Relaxed structures from a DFT study of Al(CH3) adsorbed on Al/Ni-terminated NiAl(110) precovered with 5.3 Al(CH3) per nm²

They can include metastable forms and reference structures, such as a clean host or a free molecule. Learned potentials proposed many of the starting structures, and made any amorphous part.

A slab (Al38C6H18Ni32), relaxed in rev-vdW-DF2 with the first 32 atoms held:
94
Lattice="9.9787 0 0 -3.3262 9.408 0 0 0 22.5" pbc="T T F"
Ni 0 0 6
Al 2.495 0 6
Ni 4.989 0 6
Al 7.484 0 6
Al -0.832 2.352 6
Ni 1.663 2.352 6
Al 4.158 2.352 6
Ni 6.652 2.352 6
Ni -1.663 4.704 6
Al 0.832 4.704 6
Ni 3.326 4.704 6
Al 5.821 4.704 6
Al -2.495 7.056 6
Ni 0 7.056 6
Al 2.495 7.056 6
Ni 4.989 7.056 6
Al 0.832 1.176 8.037
Ni 3.326 1.176 8.037
Al 5.821 1.176 8.037
Ni 8.316 1.176 8.037
Ni 0 3.528 8.037
Al 2.495 3.528 8.037
Ni 4.989 3.528 8.037
Al 7.484 3.528 8.037
Al -0.832 5.88 8.037
Ni 1.663 5.88 8.037
Al 4.158 5.88 8.037
Ni 6.653 5.88 8.037
Ni -1.663 8.232 8.037
Al 0.832 8.232 8.037
Ni 3.326 8.232 8.037
Al 5.821 8.232 8.037
Ni 1.655 2.34 10.044
Al 4.151 2.356 10.011
Al 0.838 4.7 10.013
Ni 3.335 4.716 10.044
Ni 4.991 0.002 10.067
Al 7.475 0.006 10.116
Ni 6.649 2.348 10.064
Al 9.13 2.328 10.064
Ni -1.658 4.713 10.072
Al 5.839 4.731 10.063
Ni -0.006 7.05 10.076
Al -2.488 7.052 10.12
Al 2.512 7.08 10.064
Ni 5.002 7.077 10.081
Al -0.851 9.382 10.065
Ni 6.637 9.389 10.081
Ni 3.32 1.22 11.973
Ni 0.046 3.54 11.975
Ni 4.944 3.519 11.971
Ni 1.667 5.834 11.976
Al 0.835 1.178 12.083
Al 5.759 1.22 12.142
Al 7.488 3.526 12.071
Al 4.162 5.873 12.083
Al 0.835 8.23 12.082
Al 5.813 8.237 12.12
Al 2.496 3.527 12.195
Al -0.774 5.839 12.171
Ni 3.282 8.223 12.249
Ni 8.304 1.221 12.252
Ni 6.667 5.835 12.255
Ni -1.617 8.236 12.256
Al 2.64 0.206 13.976
Al -0.675 2.545 13.974
Al 5.693 4.486 13.974
Al 2.379 6.835 13.975
Al 7.44 0.029 14.094
Al 7.449 7.082 14.099
C 2.941 0.557 15.891
C -0.433 2.911 15.895
C 5.523 4.02 15.881
C 2.176 6.437 15.894
H 3.664 1.379 16.005
H 5.467 2.924 15.979
H 0.416 3.597 16.038
H 1.935 5.37 16.023
C 7.281 0.119 16.064
C 7.365 7.12 16.075
H 8.651 3.387 16.326
H 4.599 4.439 16.311
H 1.357 7.021 16.346
H 2.012 0.86 16.396
H 7.423 1.145 16.433
H 6.381 6.79 16.44
H 0.01 9.084 16.419
H 2.963 9.182 16.394
H -0.234 1.994 16.471
H 6.368 4.374 16.489
H -1.858 6.438 16.502
H 3.093 6.654 16.464
H -2.419 8.124 16.478
H 4.709 8.889 16.554

A slab (Al38C6H18Ni32), relaxed in rev-vdW-DF2 with the first 32 atoms held:
94
Lattice="9.9787 0 0 -3.3262 9.408 0 0 0 22.5" pbc="T T F"
Ni 0 0 6
Al 2.495 0 6
Ni 4.989 0 6
Al 7.484 0 6
Al -0.832 2.352 6
Ni 1.663 2.352 6
Al 4.158 2.352 6
Ni 6.652 2.352 6
Ni -1.663 4.704 6
Al 0.832 4.704 6
Ni 3.326 4.704 6
Al 5.821 4.704 6
Al -2.495 7.056 6
Ni 0 7.056 6
Al 2.495 7.056 6
Ni 4.989 7.056 6
Al 0.832 1.176 8.037
Ni 3.326 1.176 8.037
Al 5.821 1.176 8.037
Ni 8.316 1.176 8.037
Ni 0 3.528 8.037
Al 2.495 3.528 8.037
Ni 4.989 3.528 8.037
Al 7.484 3.528 8.037
Al -0.832 5.88 8.037
Ni 1.663 5.88 8.037
Al 4.158 5.88 8.037
Ni 6.653 5.88 8.037
Ni -1.663 8.232 8.037
Al 0.832 8.232 8.037
Ni 3.326 8.232 8.037
Al 5.821 8.232 8.037
Al -2.494 7.054 10.017
Ni 0.001 7.056 10.041
Al 2.496 7.055 10.018
Ni 4.99 7.055 10.042
Ni 0.009 0.012 10.07
Al 2.519 0.02 10.061
Ni 4.998 0.014 10.072
Al 7.508 0.02 10.063
Al -0.83 2.352 10.108
Ni 1.667 2.354 10.078
Al 4.16 2.352 10.109
Ni 6.656 2.353 10.081
Al 0.809 4.683 10.064
Ni 3.317 4.687 10.077
Al 5.798 4.682 10.066
Ni 8.307 4.686 10.076
Ni 1.653 5.894 11.977
Ni 6.641 5.893 11.979
Ni -1.649 8.215 11.974
Ni 3.34 8.216 11.978
Al 0.823 1.185 12.086
Al 5.81 1.186 12.092
Al 2.51 3.515 12.111
Al 7.502 3.513 12.112
Al -0.889 5.929 12.129
Al 4.102 5.929 12.133
Al 0.888 8.183 12.136
Al 5.878 8.183 12.136
Ni 3.314 1.088 12.243
Ni 8.304 1.089 12.244
Ni 0.016 3.617 12.25
Ni 5.006 3.614 12.255
Al 0.97 4.922 13.99
Al 5.968 4.913 13.992
Al -1.005 9.219 13.986
Al 3.99 9.221 13.988
Al -0.785 2.321 14.068
Al 4.187 2.329 14.07
C 1.157 5.335 15.906
C 6.191 5.309 15.908
C -1.264 8.861 15.903
C 3.748 8.873 15.91
C -0.7 2.243 16.045
C 4.199 2.252 16.049
H 6.8 6.218 16.03
H 1.617 6.328 16.024
H -2.141 8.21 16.043
H 2.892 8.198 16.063
H -0.389 8.339 16.325
H 4.64 8.382 16.333
H 4.382 1.225 16.401
H 9.319 1.203 16.4
H 0.181 2.77 16.439
H 6.695 4.493 16.448
H 1.797 4.606 16.428
H 0.179 5.348 16.412
H 5.217 5.482 16.395
H 1.904 0.371 16.487
H 6.893 0.386 16.484
H 3.221 2.566 16.453
H 8.387 2.711 16.495
H 4.964 2.905 16.491

A slab (Al38C6H18Ni32), relaxed in rev-vdW-DF2 with the first 32 atoms held:
94
Lattice="9.9787 0 0 -3.3262 9.408 0 0 0 22.5" pbc="T T F"
Ni 0 0 6
Al 2.495 0 6
Ni 4.989 0 6
Al 7.484 0 6
Al -0.832 2.352 6
Ni 1.663 2.352 6
Al 4.158 2.352 6
Ni 6.652 2.352 6
Ni -1.663 4.704 6
Al 0.832 4.704 6
Ni 3.326 4.704 6
Al 5.821 4.704 6
Al -2.495 7.056 6
Ni 0 7.056 6
Al 2.495 7.056 6
Ni 4.989 7.056 6
Al 0.832 1.176 8.037
Ni 3.326 1.176 8.037
Al 5.821 1.176 8.037
Ni 8.316 1.176 8.037
Ni 0 3.528 8.037
Al 2.495 3.528 8.037
Ni 4.989 3.528 8.037
Al 7.484 3.528 8.037
Al -0.832 5.88 8.037
Ni 1.663 5.88 8.037
Al 4.158 5.88 8.037
Ni 6.653 5.88 8.037
Ni -1.663 8.232 8.037
Al 0.832 8.232 8.037
Ni 3.326 8.232 8.037
Al 5.821 8.232 8.037
Ni 4.998 0.011 10.04
Ni -0.009 7.043 10.043
Al 2.488 7.059 10.012
Al -0.825 9.403 10.009
Ni 0.002 0.003 10.067
Al 7.502 0.026 10.063
Al -0.823 2.346 10.118
Ni 1.662 2.349 10.067
Al 4.178 2.379 10.063
Ni 6.67 2.375 10.082
Al 0.814 4.679 10.065
Ni 3.331 4.708 10.072
Al 5.814 4.709 10.122
Ni 8.302 4.681 10.086
Ni 4.986 7.05 10.071
Al 7.466 7.028 10.064
Ni 3.331 1.131 11.969
Ni 1.659 5.924 11.977
Ni -1.618 8.241 11.968
Ni 3.283 8.221 11.972
Al 0.895 1.131 12.143
Al 5.818 1.174 12.071
Al 2.495 3.527 12.085
Al 7.487 3.525 12.134
Al -0.831 5.885 12.083
Al 5.818 8.233 12.081
Al 4.098 5.922 12.158
Al 0.832 8.233 12.191
Ni 8.326 1.132 12.251
Ni 0.046 3.532 12.253
Ni 4.945 3.523 12.258
Ni 6.642 5.926 12.261
Al 4.04 2.125 13.975
Al 0.952 4.92 13.977
Al -2.34 7.264 13.976
Al 3.981 9.229 13.974
Al -0.78 2.314 14.096
Al 5.808 4.716 14.102
C 3.763 1.712 15.881
C 1.214 5.267 15.899
C -2.114 7.708 15.882
C 3.676 8.89 15.89
H 3.736 0.618 16.013
H 1.553 6.304 16.046
H 2.768 8.28 16.012
H -1.527 8.636 15.971
C -0.645 2.2 16.066
C 5.749 4.712 16.079
H 2.798 2.112 16.233
H 1.98 4.6 16.326
H 4.514 8.336 16.344
H 9.289 1.155 16.407
H 0.299 2.634 16.428
H 4.704 4.715 16.43
H -1.578 6.915 16.427
H 6.9 7.87 16.387
H 6.866 0.413 16.461
H 4.552 2.113 16.532
H 6.227 3.805 16.483
H 0.288 5.124 16.477
H 6.255 5.582 16.52
H 8.511 2.747 16.557

A slab (Al38C6H18Ni32), relaxed in rev-vdW-DF2 with the first 32 atoms held:
94
Lattice="9.9787 0 0 -3.3262 9.408 0 0 0 22.5" pbc="T T F"
Ni 0 0 6
Al 2.495 0 6
Ni 4.989 0 6
Al 7.484 0 6
Al -0.832 2.352 6
Ni 1.663 2.352 6
Al 4.158 2.352 6
Ni 6.652 2.352 6
Ni -1.663 4.704 6
Al 0.832 4.704 6
Ni 3.326 4.704 6
Al 5.821 4.704 6
Al -2.495 7.056 6
Ni 0 7.056 6
Al 2.495 7.056 6
Ni 4.989 7.056 6
Al 0.832 1.176 8.037
Ni 3.326 1.176 8.037
Al 5.821 1.176 8.037
Ni 8.316 1.176 8.037
Ni 0 3.528 8.037
Al 2.495 3.528 8.037
Ni 4.989 3.528 8.037
Al 7.484 3.528 8.037
Al -0.832 5.88 8.037
Ni 1.663 5.88 8.037
Al 4.158 5.88 8.037
Ni 6.653 5.88 8.037
Ni -1.663 8.232 8.037
Al 0.832 8.232 8.037
Ni 3.326 8.232 8.037
Al 5.821 8.232 8.037
Ni -1.663 4.704 10.038
Al 0.833 4.705 10.018
Ni 3.327 4.704 10.044
Al 5.82 4.702 10.017
Ni 0 0 10.075
Al 2.495 0.001 10.109
Ni 4.99 0 10.085
Ni 1.655 2.339 10.073
Al 4.135 2.33 10.065
Ni 6.643 2.334 10.075
Al 9.124 2.331 10.062
Al -2.47 7.077 10.062
Ni 0.01 7.073 10.075
Al 2.519 7.077 10.065
Ni 4.998 7.069 10.073
Al 4.158 9.407 10.109
Ni -0.011 3.543 11.975
Ni 4.976 3.542 11.98
Ni 1.677 5.866 11.98
Ni 6.665 5.864 11.975
Al 0.84 1.168 12.095
Al 5.839 1.161 12.108
Al 2.439 3.576 12.138
Al 7.427 3.577 12.127
Al -0.773 5.83 12.127
Al 4.215 5.831 12.137
Al 0.815 8.246 12.108
Al 5.814 8.239 12.095
Ni 3.342 1.262 12.249
Ni 8.329 1.264 12.245
Ni -1.675 8.144 12.245
Ni 3.312 8.145 12.25
Al 4.321 2.544 13.991
Al -0.689 2.565 13.987
Al 7.343 6.842 13.987
Al 2.335 6.861 13.991
Al 2.458 0.022 14.069
Al 4.196 9.385 14.069
C 4.571 2.893 15.913
C -0.521 2.971 15.905
C 7.177 6.432 15.905
C 2.093 6.504 15.912
C 2.35 0.069 16.046
H -0.09 3.976 16.034
H 6.75 5.425 16.031
C 4.313 9.34 16.045
H 5.41 3.59 16.062
H 1.259 5.801 16.061
H 3.669 3.357 16.346
H 2.999 6.044 16.34
H 8.624 0.281 16.392
H 2.488 1.086 16.439
H 0.134 2.253 16.423
H 8.478 2.954 16.407
H -1.822 6.453 16.407
H 6.518 7.146 16.424
H 4.152 8.328 16.443
H -1.949 9.104 16.401
H 6.882 0.594 16.498
H 4.781 1.975 16.483
H 1.88 7.418 16.487
H -0.199 8.837 16.495

A slab (Al37C5H15Ni32), relaxed in rev-vdW-DF2 with the first 32 atoms held:
89
Lattice="9.9787 0 0 -3.3262 9.408 0 0 0 22.5" pbc="T T F"
Ni 0 0 6
Al 2.495 0 6
Ni 4.989 0 6
Al 7.484 0 6
Al -0.832 2.352 6
Ni 1.663 2.352 6
Al 4.158 2.352 6
Ni 6.652 2.352 6
Ni -1.663 4.704 6
Al 0.832 4.704 6
Ni 3.326 4.704 6
Al 5.821 4.704 6
Al -2.495 7.056 6
Ni 0 7.056 6
Al 2.495 7.056 6
Ni 4.989 7.056 6
Al 0.832 1.176 8.037
Ni 3.326 1.176 8.037
Al 5.821 1.176 8.037
Ni 8.316 1.176 8.037
Ni 0 3.528 8.037
Al 2.495 3.528 8.037
Ni 4.989 3.528 8.037
Al 7.484 3.528 8.037
Al -0.832 5.88 8.037
Ni 1.663 5.88 8.037
Al 4.158 5.88 8.037
Ni 6.653 5.88 8.037
Ni -1.663 8.232 8.037
Al 0.832 8.232 8.037
Ni 3.326 8.232 8.037
Al 5.821 8.232 8.037
Al 4.154 2.355 10.036
Ni -1.657 4.707 10.048
Al 0.84 4.696 10.02
Ni 3.326 4.713 10.045
Al 5.823 4.7 10.044
Ni 4.99 0.001 10.064
Al 7.473 0.001 10.124
Ni 9.962 -0.001 10.066
Ni 1.653 2.337 10.052
Ni 6.655 2.333 10.085
Al 9.123 2.335 10.073
Ni 0.018 7.05 10.063
Al -2.468 7.077 10.068
Al 2.526 7.076 10.073
Ni 5.008 7.069 10.066
Al -0.848 9.385 10.066
Ni 3.312 1.199 11.998
Ni 0.029 3.543 11.983
Ni 4.961 3.514 11.964
Ni 1.709 5.815 11.986
Ni 6.688 5.887 12.002
Al 0.818 1.173 12.092
Al 7.427 3.595 12.132
Al -0.755 5.836 12.142
Al 4.234 5.839 12.139
Al 0.835 8.223 12.071
Al 5.813 8.25 12.089
Al 5.755 1.189 12.173
Al 2.496 3.505 12.196
Ni -1.639 8.198 12.248
Ni 8.269 1.282 12.254
Ni 3.299 8.168 12.261
Al 2.614 0.149 13.984
Al -0.694 2.564 13.983
Al 2.313 6.867 13.987
Al 7.361 6.919 13.998
Al 4.219 9.371 14.079
C 2.805 0.331 15.935
C -0.53 2.991 15.896
C 2.026 6.539 15.905
C 7.255 6.66 15.945
H -0.033 3.966 16.014
H 1.101 5.959 16.049
C 4.302 9.302 16.053
H 3.528 1.125 16.18
H 6.471 5.929 16.197
H 2.857 5.949 16.325
H -1.767 6.274 16.331
H 8.542 0.371 16.438
H 1.845 0.594 16.407
H 0.069 2.245 16.441
H 8.461 3.048 16.381
H 4.28 8.267 16.422
H -0.173 8.801 16.394
H 6.768 0.426 16.492
H 1.945 7.469 16.487
H 7.034 7.599 16.476
